Simulation summary

When K3CeAc3O8 (R-3m) is calculated with r2SCAN shifted to the HSE06 gap, the photon energy at which the direct absorption coefficient reaches 1 μm⁻¹ is 4.64 eV, the calculated blueshift of the absorption onset from the bandgap is 0.36 eV, the photon energy at which the direct absorption coefficient reaches 10 μm⁻¹ is 4.83 eV, the α at 589 nm (direct transitions only) is 0.00 per μm and the ideal solar cell efficiency for a 0.5 μm thick absorber with direct absorption only is 0.0 %.

We ran r2SCAN+rVV10 shifted to the HSE06 gap on C16H20FeN14S2 (P-1) and found that its photon energy at which the direct absorption coefficient reaches 1 μm⁻¹ is 4.11 eV, its calculated blueshift of the absorption onset from the bandgap is 0.02 eV, its photon energy at which the direct absorption coefficient reaches 10 μm⁻¹ is 4.31 eV, its α at 589 nm (direct transitions only) is 0.00 per μm and its ideal solar cell efficiency for a 0.5 μm thick absorber with direct absorption only is 0.0 %.

We ran r2SCAN shifted to the HSE06 gap on tetragonal LiYF4 and found that its photon energy at which the direct absorption coefficient reaches 1 μm⁻¹ is 10.36 eV, its calculated blueshift of the absorption onset from the bandgap is 0.03 eV, its photon energy at which the direct absorption coefficient reaches 10 μm⁻¹ is 10.41 eV, its α at 589 nm (direct transitions only) is 0.00 per μm and its ideal solar cell efficiency for a 0.5 μm thick absorber with direct absorption only is 0.0 %.

When Na3LuSi2O7 (P6_3/m) is calculated with r2SCAN shifted to the HSE06 gap, the photon energy at which the direct absorption coefficient reaches 1 μm⁻¹ is 6.21 eV, the calculated blueshift of the absorption onset from the bandgap is 0.53 eV, the photon energy at which the direct absorption coefficient reaches 10 μm⁻¹ is 7.44 eV, the α at 589 nm (direct transitions only) is 0.00 per μm and the ideal solar cell efficiency for a 0.5 μm thick absorber with direct absorption only is 0.0 %.

When Ba2HfO4 (Pbam) is calculated with r2SCAN shifted to the HSE06 gap, the photon energy at which the direct absorption coefficient reaches 1 μm⁻¹ is 4.78 eV, the calculated blueshift of the absorption onset from the bandgap is 0.37 eV, the photon energy at which the direct absorption coefficient reaches 10 μm⁻¹ is 5.73 eV, the α at 589 nm (direct transitions only) is 0.00 per μm and the ideal solar cell efficiency for a 0.5 μm thick absorber with direct absorption only is 0.0 %.

When C6H11N3 (C2/c) is calculated with r2SCAN+rVV10 shifted to the HSE06 gap, the photon energy at which the direct absorption coefficient reaches 1 μm⁻¹ is 5.43 eV, the calculated blueshift of the absorption onset from the bandgap is 0.06 eV, the photon energy at which the direct absorption coefficient reaches 10 μm⁻¹ is 5.61 eV, the α at 589 nm (direct transitions only) is 0.00 per μm and the ideal solar cell efficiency for a 0.5 μm thick absorber with direct absorption only is 0.0 %.

We ran r2SCAN+U+rVV10 shifted to the HSE06 gap on Na2Mn2(C2O4)(SO3)2·2H2O (C2/c) and found that its photon energy at which the direct absorption coefficient reaches 1 μm⁻¹ is 4.54 eV, its calculated blueshift of the absorption onset from the bandgap is 0.84 eV, its photon energy at which the direct absorption coefficient reaches 10 μm⁻¹ is 6.64 eV, its α at 589 nm (direct transitions only) is 0.00 per μm and its ideal solar cell efficiency for a 0.5 μm thick absorber with direct absorption only is 0.2 %.

We ran r2SCAN+rVV10 shifted to the HSE06 gap on damaraite (Pb3O2(OH)Cl) and found that its photon energy at which the direct absorption coefficient reaches 1 μm⁻¹ is 3.16 eV, its calculated blueshift of the absorption onset from the bandgap is 0.11 eV, its photon energy at which the direct absorption coefficient reaches 10 μm⁻¹ is 4.02 eV, its α at 589 nm (direct transitions only) is 0.00 per μm and its ideal solar cell efficiency for a 0.5 μm thick absorber with direct absorption only is 3.0 %.

We ran r2SCAN+rVV10 shifted to the HSE06 gap on Ga2SnBr6 (R3) and found that its photon energy at which the direct absorption coefficient reaches 1 μm⁻¹ is 3.24 eV, its calculated blueshift of the absorption onset from the bandgap is 0.07 eV, its photon energy at which the direct absorption coefficient reaches 10 μm⁻¹ is 3.67 eV, its α at 589 nm (direct transitions only) is 0.00 per μm and its ideal solar cell efficiency for a 0.5 μm thick absorber with direct absorption only is 2.4 %.

When Rb3Pb2PaS6 (C2/m) is calculated with r2SCAN+rVV10 shifted to the HSE06 gap, the photon energy at which the direct absorption coefficient reaches 1 μm⁻¹ is 3.23 eV, the calculated blueshift of the absorption onset from the bandgap is 0.55 eV, the photon energy at which the direct absorption coefficient reaches 10 μm⁻¹ is 3.56 eV, the α at 589 nm (direct transitions only) is 0.00 per μm and the ideal solar cell efficiency for a 0.5 μm thick absorber with direct absorption only is 2.6 %.

When RbNdF4 (Pnma) is calculated with r2SCAN shifted to the HSE06 gap (remark: 4f levels left out), the photon energy at which the direct absorption coefficient reaches 1 μm⁻¹ is 9.29 eV, the calculated blueshift of the absorption onset from the bandgap is 0.15 eV, the photon energy at which the direct absorption coefficient reaches 10 μm⁻¹ is 9.96 eV, the α at 589 nm (direct transitions only) is 0.00 per μm and the ideal solar cell efficiency for a 0.5 μm thick absorber with direct absorption only is 0.0 %.

We ran r2SCAN+rVV10 shifted to the HSE06 gap on C2H16N2Na4O16P4Zn (P-1) and found that its photon energy at which the direct absorption coefficient reaches 1 μm⁻¹ is 7.48 eV, its calculated blueshift of the absorption onset from the bandgap is 0.83 eV, its photon energy at which the direct absorption coefficient reaches 10 μm⁻¹ is 8.14 eV, its α at 589 nm (direct transitions only) is 0.00 per μm and its ideal solar cell efficiency for a 0.5 μm thick absorber with direct absorption only is 0.0 %.

We ran r2SCAN shifted to the HSE06 gap on Hf2N2S (Immm) and found that its photon energy at which the direct absorption coefficient reaches 1 μm⁻¹ is 3.22 eV, its calculated blueshift of the absorption onset from the bandgap is 0.02 eV, its photon energy at which the direct absorption coefficient reaches 10 μm⁻¹ is 4.15 eV, its α at 589 nm (direct transitions only) is 0.00 per μm and its ideal solar cell efficiency for a 0.5 μm thick absorber with direct absorption only is 2.6 %.

We ran r2SCAN+rVV10 shifted to the HSE06 gap on CsLaCuCl6 (C2) and found that its photon energy at which the direct absorption coefficient reaches 1 μm⁻¹ is 3.10 eV, its calculated blueshift of the absorption onset from the bandgap is 0.02 eV, its photon energy at which the direct absorption coefficient reaches 10 μm⁻¹ is 4.01 eV, its α at 589 nm (direct transitions only) is 0.00 per μm and its ideal solar cell efficiency for a 0.5 μm thick absorber with direct absorption only is 1.3 %.

When C12H12Br2CuN2O3 (P-1) is calculated with r2SCAN+rVV10 shifted to the HSE06 gap, the photon energy at which the direct absorption coefficient reaches 1 μm⁻¹ is 3.84 eV, the calculated blueshift of the absorption onset from the bandgap is 0.05 eV, the photon energy at which the direct absorption coefficient reaches 10 μm⁻¹ is 4.98 eV, the α at 589 nm (direct transitions only) is 0.00 per μm and the ideal solar cell efficiency for a 0.5 μm thick absorber with direct absorption only is 0.1 %.

When CsYCuBr5 (C2/c) is calculated with r2SCAN+rVV10 shifted to the HSE06 gap, the photon energy at which the direct absorption coefficient reaches 1 μm⁻¹ is 3.64 eV, the calculated blueshift of the absorption onset from the bandgap is 0.07 eV, the photon energy at which the direct absorption coefficient reaches 10 μm⁻¹ is 4.07 eV, the α at 589 nm (direct transitions only) is 0.00 per μm and the ideal solar cell efficiency for a 0.5 μm thick absorber with direct absorption only is 0.8 %.